According to r²SCAN, a (112̄0) slab of ordered PbSe₀.₅Te₀.₅ [R3̄m] (8.9-Å-thick slab) has an EA of 3.68 eV. According to r²SCAN, a (010) slab of ordered Sn₀.₂₅Si₀.₇₅ [Fmm2] (14.5 Å thick hydrogen-passivated film) has an EA of 3.79 eV.